Simulation summary

Formula & System & Functional & Remark & Result \\
\hline
a-InGaZnO$_4$ (cooling rate 3 K/ps) & Ga atom (bonded to 4 O; 3.40 Å from the defect) at an O vacancy (charge +2; the missing O was bonded to 1 In, 1 Ga and 1 Zn; nearest metals Ga at 2.2 Å, In at 2.3 Å, Zn at 2.3 Å, Zn at 2.7 Å and Zn at 3.2 Å) & DFT-r2SCAN & such values missed their lab check; a learned potential made the glass; the sign means little, as η is near 1 & ⁷¹Ga C_Q -19.3 MHz; asymmetry parameter of the nuclear quadrupole interaction 0.96 \\
amorphous In-Ga-Zn oxide (In:Ga:Zn = 1:3:2) & Ga atom (bonded to 5 O; 3.58 Å from the defect) at an O vacancy (charge 0; the missing O was bonded to 1 Ga and 3 Zn; nearest metals Zn at 1.4 Å, Ga at 1.6 Å, Zn at 2.0 Å, Zn at 2.0 Å and Ga at 3.1 Å) & LAK on r²SCAN geometries & such values missed their lab check; a learned potential made the glass & ⁷¹Ga C_Q 24.8 MHz \\
amorphous In-Ga-Zn oxide (In:Ga:Zn = 2:1:1) & Ga atom (bonded to 5 O at 1.90 to 2.00 Å), defect-free, quenched sample 6 & LAK on r²SCAN geometries & such values missed their lab check; a learned potential made the glass & ⁷¹Ga C_Q 17.0 MHz \\
Ga$_2$O$_3$ with an amorphous structure & Ga atom (with a share of the trapped electrons; neighbours O at 1.99, 2.02, 2.13 and 2.26 Å; nearest metal Ga at 2.45 Å; 1.45 Å from the defect) at an O vacancy (charge 0; the missing O was bonded to 3 Ga; nearest metals Ga at 1.4 Å, Ga at 1.5 Å, Ga at 2.3 Å, Ga at 3.2 Å and Ga at 3.6 Å) & LAK on r²SCAN geometries & such values missed their lab check; a learned potential made the glass & ⁷¹Ga C_Q -27.4 MHz; asymmetry parameter of the nuclear quadrupole interaction 0.32 \\
amorphous InGaZnO_x (In/Ga/Zn molar ratio 1/1/2) & Ga atom (bonded to 4 O at 1.80 to 1.88 Å), quenched structure 1, no defects & r²SCAN with semicore states & such values missed their lab check; a learned potential made the glass & ⁷¹Ga C_Q 21.6 MHz \\
amorphous In-Ga-Zn oxide (In:Ga:Zn = 1:4:1) & Ga atom (bonded to 5 O at 1.86 to 2.16 Å), defect-free, quenched sample 2 & DFT-r2SCAN & such values missed their lab check; a learned potential made the glass & ⁷¹Ga C_Q 11.8 MHz; asymmetry parameter of the nuclear quadrupole interaction 0.60 \\
amorphous In-Ga oxide (In:Ga = 1:5) & Ga atom (bonded to 5 O at 1.87 to 1.97 Å), defect-free, quenched sample 1 & LAK on r²SCAN geometries & such values missed their lab check; a learned potential made the glass & ⁷¹Ga C_Q 10.5 MHz \\
amorphous InGaZnO_x (In/Ga/Zn molar ratio 3/1/2) & Ga atom (bonded to 4 O; 2.62 Å from the defect) at an O vacancy (charge +2; the missing O was bonded to 1 In, 1 Ga and 2 Zn; nearest metals Zn at 2.0 Å, Zn at 2.3 Å, In at 2.6 Å, Ga at 2.6 Å and In at 3.3 Å) & HSE06 on r²SCAN geometries & such values missed their lab check; a learned potential made the glass & ⁷¹Ga C_Q 12.8 MHz \\
amorphous InGaZnO_x (In/Ga/Zn molar ratio 2/2/1) & Ga atom (bonded to 5 O; 2.53 Å from the defect) at interstitial H (charge +1; as a hydroxyl; nearest metals Ga at 2.2 Å, Ga at 2.5 Å, Ga at 2.7 Å, In at 2.8 Å and Ga at 3.3 Å) & HSE06 on r²SCAN geometries & such values missed their lab check; a learned potential made the glass; the sign means little, as η is near 1 & ⁷¹Ga C_Q 11.7 MHz \\
non-crystalline Ga-Zn oxide of metal composition Ga:Zn = 2:1 & Ga atom (neighbours O at 1.86, 1.97, 1.99 and 1.99 Å; H at 1.62 Å; nearest metal Ga at 2.69 Å; 1.62 Å from the defect) at an O vacancy holding one H (charge -1; as H on metal; the missing O was bonded to 3 Ga; nearest metals Ga at 1.8 Å, Ga at 2.4 Å, Ga at 2.5 Å, Ga at 2.6 Å and Zn at 3.0 Å) & DFT-r2SCAN & such values missed their lab check; a learned potential made the glass; metals trap two of the electrons, and in HSE06 such forms are almost never as stable as charge +1; the sign means little, as η is near 1 & ⁷¹Ga C_Q 12.5 MHz; asymmetry parameter of the nuclear quadrupole interaction 0.98 \\